With r2SCAN, we obtain for LaCuSeS (P21/c) (at 300 K) a percentage ratio of third-order to harmonic forces under classical thermal sampling of 20, a four-phonon percentage of the total scattering rate of heat-carrying phonons of 15 and a coherences' conductivity κC as a percentage of total lattice thermal conductivity of 13. With r2SCAN+rVV10, we obtain for Bi2GeSe4 (R3m) (at 300 K) a median vg of heat-carrying phonons along the direction of lowest κ of 0.77 km/s and a median τ of heat-carrying phonons along the direction of lowest κ of 36 ps. With r2SCAN+U and HSE06, we obtain for Be3Mn4Ge3O12S (P-43n) a highest polar longitudinal optical phonon frequency of 878 cm⁻¹. With r2SCAN, we obtain for Ba2CaMgAl2F14 (C2/c) a wavenumber ν̃ of the most intense IR line of 639 cm⁻¹, an IR intensity of the most intense mode of 846 km/mol, a total intensity of the IR-active modes of 5644 km/mol and a highest polar longitudinal optical phonon frequency of 714 cm⁻¹. Calculations on FeBa2SbS5 (Pnma) (at a temperature of 300 K) with r2SCAN+rVV10 yield a phononic part of the thermal conductivity of 1.6 W/m·K, an isotopically pure lattice thermal conductivity of 1.6 W/m·K, a lattice thermal conductivity at a crystallite size of 100 nm of 1.1 W/m·K, a phonon thermal diffusivity of 1.1 mm²/s, a volumetric specific heat at constant volume of 1.45 MJ/(m³ K) and a specific-heat-weighted anharmonic phonon linewidth in percent of frequency of 2.5. Calculations on CuLi3O3 (P4_2/mnm) with r2SCAN yield a high-frequency edge of the phonon DOS of 703 cm⁻¹, a highest LO phonon frequency at Γ of 703 cm⁻¹, a DOS-weighted average phonon frequency ωav of 413 cm⁻¹, a ΘD from the first moment of the phonon DOS of 792 K, a maximum phonon gap of 0 cm⁻¹ and an energy of zero-point lattice vibrations of 76.8 meV per atom. Calculations on ZnC6H2O4N2·2H2O (P-1) with r2SCAN and r2SCAN+rVV10 yield a highest polar longitudinal optical phonon frequency of 3451 cm⁻¹. Calculations on p-type carriers in SnSrSe2 (Cm) with r2SCAN + spin-orbit coupling (remark: The undoped crystal's own electrons and holes change the coefficient by 10 μV/K or more up to 10¹⁸ per cm³ at 600 K and up to 10¹⁹ at 900 K, and the second set's often at heavier doping and lower temperature too. Those values hang on the gap, and on giving electrons and holes the same relaxation time. r2SCAN usually makes a gap too narrow. HSE06 gives these bands a gap of 0.62 eV) yield a S at carrier concentration 1e+18 cm⁻³ and T = 600 K of 407 μV K⁻¹, a S at carrier concentration 1e+19 cm⁻³ and T = 600 K of 231 μV K⁻¹ and a S at carrier concentration 1e+20 cm⁻³ and T = 600 K of 111 μV K⁻¹.